According to r2SCAN+rVV10, In5N4 (indium nitride) (No. 166) has a volume of 17.1 Å³ per atom.
According to r2SCAN+rVV10, the Ta2BSe2(0001) surface (No. 166) has a work function of 5.80 eV.
At the r2SCAN+rVV10 level, LaMgAgAs2 (lanthanum magnesium silver arsenide) (No. 156) shows a net moment of 0.00 μB per atom.
According to r2SCAN+rVV10, strontium tellurate (No. 60) has a density of 5.08 g/cm³, an energy above competing phases of -91 meV/atom and a cohesive energy of 4.65 eV/atom.
According to r²SCAN, LaScSi2B2O10 (Pc) has a volume of 10.6 Å³ per atom.
At the r²SCAN level, Ni2Ge (Pnma) (slab: large) (remark: −0.69 eV on another face) shows an adsorption energy of H by r2SCAN of -0.20 eV.
At the G0W0@r2SCAN level, Mg2TeSe (No. 160) (start: r²SCAN) shows a least direct gap by G0W0 from r2SCAN of 3.58 eV and an excess of the least direct gap over the band gap by G0W0 from r2SCAN of 0.00 eV.
At the r²SCAN level, tungsten aluminum boride (No. 141) shows an energy of formation of -0.32 eV per atom.
At the r2SCAN+rVV10 level, the (01-14) facet of CeThO4 (cerium thorium oxide) (No. 164) shows a surface energy of 1.35 J/m².
According to r²SCAN, the Ni6As5Te3(0001) surface (No. 164) has an adsorption energy of whole H2S in r2SCAN of -0.09 eV.
At the HSE level, CaZnO2 (calcium zinc oxide) (No. 166) shows a calculated band gap of 4.44 eV.
At the r2SCAN+rVV10 level, the (11-20) surface of ZnBeTe2 (R3m) shows an ionization potential of 5.42 eV.